Simulation summary

| Formula | Symmetry | System | Functional | Remark | Result |
|---|---|---|---|---|---|
| one Cs atom on free-standing monolayer h-BN with a four-atom hole (one N and its three neighbours) | - | - | RPBE on r2SCAN+rVV10 geometries | the same calculation in r2SCAN+rVV10 missed its lab check | adsorption energy at the most stable site, relative to the isolated atom (positive = bound) 2.86 eV; saddle-point energy for passing through, measured from the free-atom limit -0.93 eV; ΔE at the most stable site, relative to an adatom on the defect-free sheet -2.96 eV; relative energy of the pass-through transition state (zero: adatom on pristine sheet) -1.03 eV |
| Cu | Fm-3m, No. 225 | interstitial-substitutional N-S pair (S on the Cu site), pair at 3.36 Å in a cell of 108 lattice sites, no bridging host atoms, 6 Cu in the first shell of N | RPBE on rescaled r2SCAN geometries | not checked against measurements | binding energy of the complex (positive if association is favoured) 0.162 eV |
| isolated Ta atom on substrate-free 1H-WSe2 single layer with a same-side Se vacancy pair on nearest-neighbour sites of the upper face | - | - | rev-vdW-DF2 on r2SCAN+rVV10 geometries | the same calculation in r2SCAN+rVV10 missed its lab check | adsorption energy at the most stable site, relative to the isolated atom (positive = bound) 6.87 eV; saddle-point energy for passing through, measured from the free-atom limit -2.10 eV; ΔE at the most stable site, relative to an adatom on the defect-free sheet -5.05 eV; relative energy of the pass-through transition state (zero: adatom on pristine sheet) -0.28 eV |
| one Ir atom on free-standing monolayer h-BN with a single B vacancy, at 6% biaxial tension | - | - | rev-vdW-DF2 on r2SCAN+rVV10 geometries | the same calculation in r2SCAN+rVV10 missed its lab check | adsorption energy at the most stable site, relative to the isolated atom (positive = bound) 9.97 eV; saddle-point energy for passing through, measured from the free-atom limit -9.25 eV; ΔE at the most stable site, relative to an adatom on the defect-free sheet -8.23 eV; relative energy of the pass-through transition state (zero: adatom on pristine sheet) -7.51 eV |
| one chromium atom on an unsupported 1H-MoSe2 monolayer with a pair of selenium vacancies stacked directly above one another in the two faces | - | - | HSE06+rVV10 on r2SCAN+rVV10 geometries | the same calculation in r2SCAN+rVV10 missed its lab check | adsorption energy at the most stable site, relative to the isolated atom (positive = bound) 2.66 eV; saddle-point energy for passing through, measured from the free-atom limit 0.33 eV; ΔE at the most stable site, relative to an adatom on the defect-free sheet -1.63 eV; relative energy of the pass-through transition state (zero: adatom on pristine sheet) 1.36 eV |
| one Fe atom on free-standing monolayer 1H-MoS2 with a vacancy of one Mo and all its six S neighbours | - | - | rev-vdW-DF2 on r2SCAN+rVV10 geometries | the same calculation in r2SCAN+rVV10 missed its lab check; the empty opening is metastable | adsorption energy at the most stable site, relative to the isolated atom (positive = bound) 5.88 eV; ΔE at the most stable site, relative to an adatom on the defect-free sheet -3.59 eV |
| one In adatom on free-standing monolayer 1H-MoS2 with one Mo replaced by Re | - | - | HSE06+rVV10 on r2SCAN+rVV10 geometries | the same calculation in r2SCAN+rVV10 missed its lab check | adsorption energy at the most stable site, relative to the isolated atom (positive = bound) 1.83 eV; saddle-point energy for passing through, measured from the free-atom limit 3.70 eV; ΔE at the most stable site, relative to an adatom on the defect-free sheet -0.34 eV; relative energy of the pass-through transition state (zero: adatom on pristine sheet) 5.18 eV |
| Mo | Im-3m | Al-O pair (Al on Mo's site and interstitial O), 108-site supercell, 2.57 Å apart, sharing 2 host neighbours, O beside 5 Mo | RPBE on rescaled r2SCAN geometries | not checked against measurements; the interaction reaches far, so further shells and periodic images may matter | binding energy of the complex (positive if association is favoured) 0.258 eV |